RbCl$_{3}$ (P-1), (100) slab, thickness t = 22.0 Å | DFT-HSE06 | calculated smallest direct gap 3.832 eV
Pt$_{3}$Au$_{2}$ (P-3m1), neutral Pt vacancy (V$_{Pt}$) (next to 6 Au and 6 Pt), 35-atom supercell, Au-rich conditions | DFT-PBEsol | ΔE$_{f}$ 1.34 eV